Nb₄AsP₃ (space group #7) / HSE / calculated largest eigenvalue gap in the neighborhood of the Fermi level: 0.290 eV
LiZn₂GaSe₄ (space group #121) / MACE-MPA-0 (machine-learned potential) / compression modulus: 46 GPa
CrPt4 (space group C2/m), neutral Cr vacancy, 30-atom cell, Cr-rich / MACE-MPA-0 (machine-learned potential) / ΔEf: 1.84 eV
ZrNi2Si2 (space group I4/mmm) / r²SCAN+rVV10+SOC / density of states within about 0.4 eV of the Fermi energy: 0.582 states/eV per atom
(112̄0) Pb₂SnSeTe₂ surface (space group #156), thickness t = 11.1 Å / HISS+SOC / calculated band-gap energy: 0.82 eV
AgSn₅ (space group #65) / GAM (remark: doubtful) / density of states within about 0.2 eV of the Fermi energy: 0.496 states/eV per atom
(110) Sr₂PtH₆ surface (space group #64), thickness t = 7.7 Å / rev-vdW-DF2 / calculated minimum direct band gap: 2.074 eV
Ti₂Ga₅ (space group #127) / PET-OMat-S (machine-learned potential) / volume per atom: 16.9 Å³/atom